Simulation summary

We ran rev-vdW-DF2 with spin-orbit coupling on monolayer H-WTe2 on a polar monolayer of CuInP2S6 (√3×√3 on 1×1 cells, rotated by 30°, the polar layer strained to fit, the polar layer's dipole towards H-WTe2, which lies on its side with the Cu) (remark: not checked against measurements) and found that its valence band maximum relative to the vacuum above (at Γ in the supercell's folded zone) is -4.647 eV, its share of the valence band maximum on layer 1 from the bottom is 1 %, its share of the valence band maximum on layer 2 from the bottom is 99 %, its conduction band minimum relative to the vacuum above (at Γ in the supercell's folded zone) is -4.135 eV, its share of the conduction band minimum on layer 1 from the bottom is 90 % and its share of the conduction band minimum on layer 2 from the bottom is 10 %. When a bilayer of PtSSe (S-Pt-Se from the bottom) in AbC BaC stacking (anion positions in capital letters, lowest atomic plane first) is calculated with r2SCAN+rVV10 (remark: not checked against measurements), the valence band maximum relative to the vacuum above (at 0.23 of the way from Γ to K) is -5.209 eV, the share of the valence band maximum on layer 1 from the bottom is 53 %, the share of the valence band maximum on layer 2 from the bottom is 47 %, the conduction band minimum relative to the vacuum above (at 0.50 of the way from Γ to M) is -4.198 eV, the share of the conduction band minimum on layer 1 from the bottom is 24 % and the share of the conduction band minimum on layer 2 from the bottom is 76 %. When a CuInP2S6-type CuInP2Se6 monolayer (ε_biaxial = -2%, optimized from a polar input structure, P along +z) is calculated with DFT-PBEsol (remark: not checked against measurements; another form is lower than the polar one), the valence band maximum relative to the vacuum above is -5.171 eV and the conduction band minimum relative to the vacuum above is -4.139 eV. When a bilayer of GaSe-type GaInS2 (S-Ga-In-S from the bottom) on GaSe in AbbA BaaB stacking (stacking sequence read from the bottom up, capital letters denote anions, lattice-matched by strain) is calculated with HSE06 on r2SCAN+rVV10 geometries (remark: not checked against measurements), the valence band maximum relative to the vacuum above (at 0.14 of the way from Γ to K) is -6.585 eV, the share of the valence band maximum on layer 1 from the bottom is 72 %, the share of the valence band maximum on layer 2 from the bottom is 28 %, the conduction band minimum relative to the vacuum above (at Γ) is -4.306 eV, the share of the conduction band minimum on layer 1 from the bottom is 10 % and the share of the conduction band minimum on layer 2 from the bottom is 90 %. When a bilayer of MoSiGeN4 (N-Ge-N-Mo-N-Si-N from the bottom) on WSi2N4 in AbBcBbA BaAcAaB stacking (stacking sequence read from the bottom up, capital letters denote anions, lattice-matched by strain) is calculated with DFT (LDA) (remark: not checked against measurements), the valence band maximum relative to the vacuum above is -4.614 eV and the conduction band minimum relative to the vacuum above is -3.935 eV. When a SnS2-supported HfSSe layer (Se-Hf-S bottom to top) in AbC AbC registry (stacking sequence read from the bottom up, capital letters denote anions, lattice-matched by strain) is calculated with optB86b-vdW (remark: not checked against measurements), the valence band maximum relative to the vacuum above is -5.884 eV and the conduction band minimum relative to the vacuum above is -5.362 eV. When a bilayer of ZrSSe (S-Zr-Se from the bottom) in AbC BaC stacking (anion positions in capital letters, lowest atomic plane first) is calculated with HSE06 on r2SCAN+rVV10 geometries (remark: not checked against measurements), the valence band maximum relative to the vacuum above (at Γ) is -6.482 eV, the share of the valence band maximum on layer 1 from the bottom is 13 %, the share of the valence band maximum on layer 2 from the bottom is 87 %, the conduction band minimum relative to the vacuum above (at M) is -5.098 eV, the share of the conduction band minimum on layer 1 from the bottom is 100 % and the share of the conduction band minimum on layer 2 from the bottom is 0.00 %. When single-layer HfOF2 with the NbOI2-type structure (optimized after seeding polar displacements) is calculated with DFT-PBEsol (remark: not checked against measurements; it has no polar well), the valence band maximum relative to the vacuum above is -6.740 eV and the conduction band minimum relative to the vacuum above is -3.121 eV.